Computed values

silicon (Si), V_Si-B_Si, N↑ − N↓ equivalent to 0 μB at q = +1 and 1 μB at q = 0 by HSE06 (remark: such barriers missed their lab check, and real ones can be far lower) -> E_b (Marcus), electron capture, q = +1 0.63 eV, hole capture barrier E_b (classical, CCD, initial charge state q = 0) 0.02 eV, nonradiative hole capture barrier in the Marcus approximation, charge state 0 before capture 0.00 eV